In2Te2Se (R-3m)
functional: r²SCAN+rVV10
mass density: 6.39 g/cm3
E_compound − E_competing phases: 74 meV atom⁻¹
cohesive energy: 3.03 eV per atom
N(E_F): 0.23 per eV per atom

CrAlB (Cmcm)
functional: r²SCAN+DMFT at 600 K with a fixed double counting
magnetic-ion contribution to the states at the poorer edge of the DMFT gap (0 if there is no gap or a wide band sets it): 0.00 %

CaLaAlO4 (I4mm)
functional: HSE06
calculated minimum direct band gap: 4.93 eV

B2 ScIr
functional: r²SCAN
shear modulus: 84 GPa
tensile modulus: 218 GPa

NaCl-type MnTe
functional: r²SCAN
mass density: 6.13 g/cm3
E_compound − E_competing phases: 92 meV atom⁻¹
cohesive energy: 3.26 eV per atom
measured: MnTe (P63/mmc): cohesive energy 585 kJ/mol, or 3.03 eV per atom (heats of formation); MnTe (hexagonal, P63/mmc): density 6 g/cm³ (298 K)

GaVO4 (Cmcm), no spin
functional: r²SCAN
atomic volume: 11.4 Å3/atom

HfTi3 (P6/mmm)
functional: r²SCAN
magnetic moment: 0.00 μB/atom

MnB4 (Im-3m), (321) facet, no spin
functional: r²SCAN
γ_surf: 0.32 J/m^2

CoO2 (I4/m)
functional: r²SCAN
formation energy: -1.09 eV per atom

AgZn2BO4 (I-42m)
functional: AFQMC on cohesion (with the RPA's size correction)
AFQMC atomization energy per atom: 4.518 eV per atom
proportion of the cohesion energy arising from correlation effects: 37 %

V4Mo2O13 (C2/m)
functional: r²SCAN+U
maximum atomic magnetic moment μ_max: 0.95 μ_B
volume magnetization μ_0M: 0.30 T
absolute value of the spin polarization at E_F: 100 %
magnetic energy difference ΔE = E_other − E_FM (lowest-energy other order): 10 meV per magnetic atom

SrV2O6 (Pnma)
functional: r²SCAN+U
mass density: 4.22 g/cm3
E_compound − E_competing phases: -5 meV atom⁻¹

Rb3GaF6 (Fm-3m)
functional: HSE06
calculated energy gap: 8.26 eV

Zr2CuGe4 (Cmcm), (010) surface
functional: r²SCAN
γ_surf: 1.35 J/m^2

Nd3CoGe2 (Pnma)
functional: r²SCAN
remark: 4f moments left out
magnetic moment: 0.01 μB/atom

Ti3Pd2 (P4/mmm), (105) facet
functional: r²SCAN
γ_surf: 1.75 J/m^2